According to HISS, aluminium arsenide has a theoretical band gap of 2.39 eV. Measurements on it find a band gap of 2.15 eV (zincblende, 300 K, indirect).
At the MS1 level, HfSc2In (P4/mmm) shows a theoretical band gap of 0.00 eV.
According to vdW-DF-cx, CoCu8 (I4/mmm) (same cell size and shape as Cu8Al) has a theoretical band gap of 0.00 eV.
At the r2SCAN+D4 level, Cu8SeO3 (F-43m) shows a theoretical band gap of 1.00 eV.
At the DFT (LDA) level, scandium oxysulphide (P-3m1) shows a theoretical band gap of 1.81 eV.
According to rVV10, AlAsSiSe (P3m1) has a theoretical band gap of 0.79 eV.
At the GW (G0W0@HSE06) level, Ba3SrNb2O9 (P-3m1) (+1% uniaxial strain along [11-20]) shows a theoretical band gap of 4.97 eV.
At the DFT (LDA) level, Bi2YLa (C2/m) shows a theoretical band gap of 0.00 eV.
According to TM, AuScBaTe3 (Cmcm) has a theoretical band gap of 0.33 eV.
At the HISS level, Ni6Ru3WMo2 (C2/m) (-3.6% isotropic strain within the (001) plane) shows a theoretical band gap of 0.00 eV.
At the HSEsol level, Al4Ru (P-6m2) (same cell size and shape as AgAl4) shows a theoretical band gap of 0.00 eV.
According to DFT-PBEsol, Mn3BeTe4 (P3m1) (remark: not the ground state) has a theoretical band gap of 0.00 eV.
According to DFT-HSE06, CuZr2Hf (P4/mmm) has a theoretical band gap of 0.00 eV.
At the DFT-HSE06 level, CoPt2 (C2/m) shows a theoretical band gap of 0.00 eV.
According to DFT-HSE06, Cd2Rb2F4BrCl (I4mm) (pressurized to 2 GPa) has a theoretical band gap of 4.37 eV.
According to mBEEF, BiRh4Mn4Sb3 (P-43m) has a theoretical band gap of 0.00 eV.
According to r2SCAN+D4, Al2Ga3AsSb4 (Imm2) (uniaxially strained by -0.75% along [010]) has a theoretical band gap of 0.65 eV.
According to DFT-HSE06, cadmium carbodiimide (I-42d) has a theoretical band gap of 3.78 eV.
According to r2SCANh, Ca4Si2Se7S (Pm) has a theoretical band gap of 3.45 eV.
At the OFR2 level, Zn4NiLa (P-6m2) shows a theoretical band gap of 0.00 eV.
According to AM05, AuCuRb2C4 (Pmmm) has a theoretical band gap of 1.85 eV.
According to DFT-HSE06, Al2Cu2Ag2ZrHf (P-4m2) (same cell size and shape as HfZrPd2Cu2Al2) has a theoretical band gap of 0.00 eV.
According to DD-r2SCANH, AgLi3I4 (I-42m) has a theoretical band gap of 5.64 eV.
At the DFT-HSE06 level, SnHfGe2O8 (Cmmm) shows a theoretical band gap of 3.70 eV.
According to DD-RSH-CAM, zinc silicon nitride (R-3m) has a theoretical band gap of 4.32 eV.
At the DFT-HSE06 level, Mg3Ge2CN6 (C2/m) shows a theoretical band gap of 2.67 eV.
At the DFT-HSE06 level, CsC2O2 (C2/m) shows a theoretical band gap of 4.24 eV.
According to MS0, InAuTe2 (P1) (-1.6% isotropic strain within the (001) plane) has a theoretical band gap of 0.82 eV.
At the WC level, Al4NbHf (F-43m) shows a theoretical band gap of 0.00 eV.
At the DFT-HSE06 level, TaHf3N4 (Pmm2) (uniaxial ε_[100] = +2.25%, ε_⊥ = 0) shows a theoretical band gap of 0.00 eV.
According to DFT-HSE06, Sn2Ta2S7Se (P3m1) has a theoretical band gap of 0.00 eV.
According to DFT-HSE06, rubidium germyl (R3m) has a theoretical band gap of 2.77 eV.